Simulation summary

YOBr on BiClTe by HSE06 with r2SCAN's spin-orbit shift => calculated band gap E$_{g}$ of BiClTe 1.54 eV, calculated band gap E$_{g}$ of YOBr 5.89 eV